First-principles data

When the reaction Ru(cod)(CO)3(g) + 2 CH3OH(g) → Ru(s) + 4 C2H4(g) + 2 HCHO(g) + 3 CO(g) (cod: 1,5-cyclooctadiene) is calculated with rev-vdW-DF2 (remark: this method missed its lab check, putting depositions too far uphill), the ΔE_elec of reaction is 6.12 eV, the ΔG_rxn (200 °C, each gas at 1 bar) is 0.86 eV, the ΔG_rxn (300 °C, each gas at 1 bar) is -0.10 eV and the ΔG_rxn (400 °C, each gas at 1 bar) is -1.05 eV.